Ca2NiCoSi4O12 (C2) was studied in r²SCAN+U, where its ω_max equals 1143 cm-1, its zone-center wavenumber ν_LO of the highest longitudinal mode equals 1119 cm-1, its phonon band center equals 465 cm-1, its θ_D (from mean phonon frequency) equals 891 K, its maximum phonon gap equals 158 cm-1 and its vibrational energy at 0 K equals 86.4 meV atom⁻¹.
PbSnS3 (Pnma) was studied in r²SCAN + spin-orbit coupling (remark: The undoped crystal's own electrons and holes change the coefficient by 10 μV/K or more up to 10¹⁸ per cm³ at 900 K, and the second set's often at heavier doping and lower temperature too. Those values hang on the gap, and on giving electrons and holes the same relaxation time. r2SCAN usually makes a gap too narrow. HSE06 gives these bands a gap of 1.56 eV), where its S (undoped, 600 K) equals -139 uV/K and its S (undoped, 900 K) equals -110 uV/K.